PW91 gives SnZrO4 in I41/a (remark: doubtful: it includes the strain energy of another functional's geometry) an E_f of -2.5 eV/atom.
r2SCAN predicts that Zr2La4SiO12 in R-3 has an E_f of -3.7 eV/atom.